Within DFT (r2SCAN), MnLiF3 (space group P1, #1) is found to have a largest atomic moment of 4.19 μB, a magnetisation of 0.00 T and a lead of parallel spins over the best other order of -16 meV per magnetic atom. Within r2SCAN+U, NiZnLa2O5 (space group P2/m, #10) is found to have a density of 6.88 g/cm³ and an energy above competing phases of 80 meV/atom. Within r2SCAN+rVV10, Mn2Hg3Se3 (space group P-3m1, #164) is found to have a largest atomic moment of 4.12 μB, a magnetisation of 0.00 T, a size of the spin polarisation at Fermi level of 0.0 % and a lead of parallel spins over the best other order of -11.2 meV per magnetic atom. GaNi2O4 (space group Fd-3m, #227) was studied in DFT (r2SCAN), where its net moment equals 0.43 μB/atom. Li2BeF4 (space group I-42d) was studied in DFT (r2SCAN), where its electronic permittivity by r2SCAN equals 1.85. Within DFT (r2SCAN), frankdicksonite (barium fluoride) is found to have an electronic permittivity by r2SCAN of 2.28. When it is measured, the electronic permittivity is 2.16. Within DFT (r2SCAN), CaZnAl (space group P63/mmc) is found to have an energy of formation of -0.30 eV/atom. Li2BaEuSb2 (space group P-3m1) was studied in r2SCAN+rVV10, where its energy of formation equals -1.13 eV/atom.